First-principles data

Calculations on the step from cyclo[CCCH2CHCCHCHCH]* and O* (initial state) to cyclo[CCCHCHCCHCHCH]* and OH* (final state) on the Rh(100) facet with harmonic transition-state theory on r2SCAN+rVV10//rev-vdW-DF2 (remark: the same calculation in rev-vdW-DF2 missed its lab check on barriers) yield a log10 of the forward rate constant in s⁻¹ (200 °C, per site at unit coverages) of 0.7, a log10 of the forward rate constant in s⁻¹ (300 °C, per site at unit coverages) of 2.8, a log10 of the forward rate constant in s⁻¹ (400 °C, per site at unit coverages) of 4.2 and a log10 of the backward rate constant in s⁻¹ (300 °C, per site at unit coverages) of 3.1. Calculations on the reaction Ru(CH2CHCHCH2)(PhEt)* → Ru(CH2CHCCH2)(PhEt)* + H* on Ru(10-15) precovered with 11.8 H per nm² (1.69 nm² cell, PhEt: ethylbenzene) with harmonic transition-state theory on rev-vdW-DF2 (remark: this method missed its lab check on clean surfaces' barriers; an adsorbate's ring lies on the surface, and has nearly left its metal; may be too fast, as any rise to the separated fragments isn't counted) yield a log10 of the forward rate constant in s⁻¹ (200 °C) of 6.2, a log10 of the forward rate constant in s⁻¹ (300 °C) of 7.5 and a log10 of the forward rate constant in s⁻¹ (400 °C) of 8.3.